{"formula": "hydroxylated α-Al2O3(0001), with 15.3 bridging OH per nm²", "case": "band of the O-H stretch of hydrogen-bonded OH bonded to two Al (the lower in wavenumber of 2 such; one mode per cell) at the reacting site before the step O-SiMe3* + Al2Me6 → O-Al2Me5* + SiMe4 (earlier: SiMe3(NMe2) binds at O-H and loses NMe2 as HNMe2), 1.4 nm² cell", "xc": "r2SCAN+rVV10", "remark": "such values missed their lab check in r2SCAN+rVV10", "harm. freq. [1/cm]": 3595, "harmonic wavenumber ν̃ of the deuterated analogue (D instead of H) [1/cm]": 2617}
{"formula": "hydrogen-terminated silicon (100)-(2×1) with one hydrogen atom at each end of every dimer", "case": "band of the skeletal bend at CH bonded to two C (mixed with the C-C stretch of CH bonded to two C; 2 modes per cell) at the reacting site after the step Si-H* + SiPh(OMe)3 → Si-SiPh(OMe)2* + MeOH, 1.2 nm² surface cell", "xc": "rev-vdW-DF2", "remark": "the product may have lower forms", "intensity-weighted band centre (harmonic) [1/cm]": 1013}
{"formula": "Ru(0001), with a quarter layer of O in hcp hollows (2×2)", "case": "band of the rock of CH3 bonded to three Ru (the higher in wavenumber of 2 such; one mode per cell) at the reacting site after the step AlMe3 → AlMe2* + Me*, 1.0 nm² cell", "xc": "PBEsol", "remark": "such values missed their lab check in r2SCAN+rVV10; the product may have lower forms", "harm. freq. [1/cm]": 676}
{"formula": "α-cristobalite SiO2(101) with 4.9 single silanols per nm²", "case": "band of the bend of OH bonded to Sn (mixed with the bend of OH bonded to Si; one mode per cell) at the reacting site after the step Sn-O-H* + HfCl4 → Sn-O-HfCl3* + HCl (earlier: SnCl4 binds at O-H and loses Cl as HCl, then H2O replaces the grafted group's Cl with OH, releasing HCl (three times)), 1.6 nm² cell", "xc": "rev-vdW-DF2", "remark": "such values missed their lab check in r2SCAN+rVV10; the product may have lower forms", "harm. freq. [1/cm]": 866}
{"formula": "hydroxyl-covered (0001) facet of hexagonal-phase La₂O₃ (10.0 OH/nm²)", "case": "band of the O-H stretch of weakly hydrogen-bonded OH bonded to three La (one mode per cell) at the reacting site after the step O-H* + SiMe3(NMe2) → O-SiMe3* + HNMe2, 1.2 nm² surface cell", "xc": "rev-vdW-DF2", "remark": "such values missed their lab check in r2SCAN+rVV10; one of several forms of this termination; the product may have lower forms", "harm. freq. [1/cm]": 3660}
{"formula": "HfO₂", "sg": "Pca2₁, orthorhombic", "case": "Ti–H defect pair (Ti_Hf–Hᵢ), charge -3, C1 symmetry, local vibrational mode: the 2nd highest of 3", "xc": "RPBE at r2SCAN's lattice", "harm. freq. [1/cm]": 1378}
{"formula": "amorphous InGaZnO₄ surface with 6.9 OH groups per nm²", "case": "band of the Ga-O stretch of O bonded to Ga and Mo (mixed with the Mo-O stretch of O bonded to Ga and Mo; one mode per cell) at the reacting site after the step O-H* + MoO2Cl2 → O-MoO2Cl* + HCl, 1.2 nm² surface cell", "xc": "r2SCAN+rVV10", "remark": "such values missed their lab check in r2SCAN+rVV10; one small patch, and a learned potential made the glass; the product may have lower forms; less sure, as it couples to atoms that were held", "harm. freq. [1/cm]": 488, "harmonic wavenumber ν̃ of the deuterated analogue (D instead of H) [1/cm]": 488}
{"formula": "clean Rh(111) surface", "case": "band of the rock of CH3 bonded to Al (mixed with the Al-C stretch of CH3 bonded to Al; 2 modes per cell) at the reacting site after the step AlMe3 → AlMe2* + Me*, 1.0 nm² surface cell", "xc": "rev-vdW-DF2", "remark": "such values missed their lab check in r2SCAN+rVV10; the product may have lower forms", "intensity-weighted band centre (harmonic) [1/cm]": 640}
{"formula": "AlN(101̄0) fully covered with Al–OH and N–H groups (one adsorbate per top-layer Al or N)", "case": "band of the O-H stretch of hydrogen-bonded OH bonded to Al (one mode per cell) at the reacting site after the step O-H* + SiMe3(NMe2) → O-SiMe3* + HNMe2, 0.9 nm² surface cell", "xc": "rev-vdW-DF2", "remark": "the product may have lower forms", "harm. freq. [1/cm]": 3542}
{"formula": "GaN", "case": "Na substitutional on Ga (NaGa), charge -2, C3v symmetry, local vibrational mode: the 4th highest of 7, mostly of atoms other than the defect's Na, 2-fold degenerate", "xc": "r2SCAN", "remark": "may lie within the host's longitudinal optical band", "harm. freq. [1/cm]": 750}
{"formula": "β-Si3N4(0001) with 6.0 NH2 and 6.0 NH per nm²", "case": "band of the Si-N stretch of NH2 bonded to Si (mixed with the motion of the slab's own bonds; the higher in wavenumber of 2 such; 3 modes per cell) at the reacting site after the step Ru(dmbd)(CO)3 → Ru(dmbd)(CO)2* + CO (dmbd = 2,3-dimethylbutadiene), 1.5 nm² cell", "xc": "rev-vdW-DF2", "remark": "such values missed their lab check in r2SCAN+rVV10; the product may have lower forms", "intensity-weighted band centre (harmonic) [1/cm]": 850}
{"formula": "bare monoclinic ZrO2(-111)", "case": "band of the Mo-O stretch of O bonded to Mo and Zr (the lower in wavenumber of 2 such; one mode per cell) at the reacting site after the step MoO2Cl2 → MoO2Cl* + Cl*, 1.3 nm² cell", "xc": "PBEsol", "remark": "such values missed their lab check in r2SCAN+rVV10; the product may have lower forms", "harm. freq. [1/cm]": 827}